Computed values

formula	system	theory	remark	result
gaseous BMeF2	name: difluoro(methyl)borane	binary-encounter-Bethe (BEB) theory on G0W0 levels//ωB97X-D3(BJ)	not checked against measurements	total electron-impact ionization cross section Q_ion(15 eV) 0.100 Å²; total electron-impact ionization cross section Q_ion(20 eV) 1.15 Å²; total electron-impact ionization cross section Q_ion(30 eV) 3.34 Å²; total electron-impact ionization cross section Q_ion(50 eV) 5.56 Å²; total electron-impact ionization cross section Q_ion(70 eV) 6.37 Å²; total electron-impact ionization cross section Q_ion(100 eV) 6.62 Å²
gaseous PO2F	name: fluorodioxophosphorus	binary-encounter-Bethe (BEB) theory on Hartree-Fock orbitals with an ωB97M-V threshold	not checked against measurements	total electron-impact ionization cross section Q_ion(15 eV) 0.0969 Å²; total electron-impact ionization cross section Q_ion(20 eV) 0.795 Å²
gaseous TaF5(C2H4)	name: (ethylene)pentafluorotantalum	binary-encounter-Bethe (BEB) theory on G0W0 levels//ωB97X-D3(BJ)	not checked against measurements	total electron-impact ionization cross section Q_ion(15 eV) 0.269 Å²; total electron-impact ionization cross section Q_ion(20 eV) 2.60 Å²; total electron-impact ionization cross section Q_ion(30 eV) 7.24 Å²; total electron-impact ionization cross section Q_ion(50 eV) 11.9 Å²; total electron-impact ionization cross section Q_ion(70 eV) 13.8 Å²; total electron-impact ionization cross section Q_ion(100 eV) 14.5 Å²
gaseous SnCl3(OH)	name: trichloro(hydroxo)tin	binary-encounter-Bethe (BEB) theory on G0W0 levels//ωB97X-D3(BJ)	not checked against measurements	total electron-impact ionization cross section Q_ion(15 eV) 1.55 Å²; total electron-impact ionization cross section Q_ion(20 eV) 5.14 Å²; total electron-impact ionization cross section Q_ion(30 eV) 10.0 Å²; total electron-impact ionization cross section Q_ion(50 eV) 14.1 Å²; total electron-impact ionization cross section Q_ion(70 eV) 14.8 Å²; total electron-impact ionization cross section Q_ion(100 eV) 14.4 Å²